DFT results

Compound; Symmetry; System; Functional; Result
tetragonal Pd2Ag2Al; I4/mmm; -; PBEsol; ΔEf -0.49 eV/atom
monoclinic Ca2HgBr6; C2/m; neutral Hg_{i} defect, 27-atom cell; HSE06+D3(BJ); computed energy gap between occupied and unoccupied states 1.816 eV
orthorhombic TiAu2Zn2; Cmcm; (001) slab, 6.5 Å film; BEEF-vdW; average DOS within approximately ±0.2 eV of the Fermi level 0.798 states/eV per atom
tetragonal MgSc2Al9; P4/mmm; W_{Sc} defect, 1 in 8; r2SCAN; "lattice parameter a 4.065 Å; length of lattice vector c 12.28 Å; average nearest-neighbor distance at the 12-coordinate dopant site 2.824 Å; per-atom volume change ΔV/V0 -1.269 %"
tetragonal SrCaTi2O6; I-42m; (100) slab, 10.8 Å film; PBEsol; surface energy γ 1.03 J/m²
hexagonal Sc4C2SSe; P-6m2; (11-20) slab, 8.6 Å film; HISS+SOC; computed Eg (direct) 1.296 eV
tetragonal AgAlGeSe4; I-4; As_{Se} defect, 1 in 20; HSE06; "lattice parameter a 5.878 Å; length of lattice vector c 10.43 Å; average nearest-neighbor distance at the 3-coordinate dopant site 2.493 Å; per-atom volume change ΔV/V0 0.230 %"
orthorhombic CrSCl; Pmmn; -; HLE17; largest local magnetic moment (spin contribution) 3.318 μ_B
hexagonal ScZrCu4Ga2; P-6m2; -; r2SCAN; V/N 15.1 Å³ per atom
monoclinic Ba4PtAg2; C2/m; -; r2SCAN; min. internuclear distance 2.872 Å
monoclinic La2RhGa; P21/m; (010) slab, 5.9 Å film; PBEsol; work function Φ 2.93 eV
rhombohedral Sr2PdZnAl6; R-3; Pb_{Al} defect, 1 in 24; AM05; average DOS within approximately ±0.4 eV of the Fermi level 0.321 states/eV per atom
monoclinic Rb8Pt2As3P; Cm; -; PBEsol; V/N 38.3 Å³ per atom
Mg3Y3RhPd2; P-62m; (10-10) surface, 12.6 Å film; PBEsol; work function Φ 3.12 eV
MnCo2Al; Fm-3m; Ru substituting for Co, 1 in 16; PET-OMat-S (machine-learned potential); substitutional energy 0.18 eV
rhombohedral Y2Pd6B; R-3m; -; PBEsol; lowest optical phonon frequency at Γ (imaginary shown as negative) 87.79 cm-1